compound  functional  remark  result
a-B₀.₇₂N₀.₂₈:H (25 at.% H, density 2.542 g/cm³)  r2SCAN+rVV10  a learned potential made the glass  Young's modulus of elasticity 374 GPa; mean coordination number ⟨r⟩ 4.71; average bond length 1.657 Å; ΔE_form -0.226 eV atom⁻¹; pressure (−Tr(σ)/3) 18 GPa
Fe–Co–Sc–Ta metallic glass (68 at.% Fe, 19 at.% Co, 7 at.% Sc and 6 at.% Ta)  r2SCAN  a learned potential made the glass  dens. 8.174 g/cc; mean coordination number ⟨r⟩ 12.6; average bond length 2.638 Å; ΔE_form 0.0620 eV atom⁻¹